Computed values

crystal, functional, remark, relative stability of substitutional N (energy above the lowest-energy N state there) [eV], "relative energy of interstitial N, referenced to the most stable N state there [eV]"
N migration along the Σ9 (114)[1-10] symmetric tilt GB of bcc Ta, PBEsol, the same calculation in r2SCAN missed its lab check, 1.38, 0.00